Calculated properties

formula & space group & functional & remark & result \\
\hline
gallium aluminum nitride (Ga6AlN7) & No. 160 & PBEsol & - & hole mass (harmonic mean over directions) 0.455 m_e; shear modulus (Hill average) 107.3 GPa; Young's modulus (Hill average) 270.9 GPa; elastic constant C11 366.1 GPa; elastic constant C12 118.0 GPa \\
Sn6As5P & No. 8 & PET-OMat-S (machine-learned potential) & doubtful: it includes the strain energy of another functional's geometry & energy of mixing from SnP and SnAs in the C2/m structure 0.813 meV/atom \\